Computed values

HSE06+D3 run on Cd3ZnS3HSeCl (No. 11) finished: calculated Eg = 2.42 eV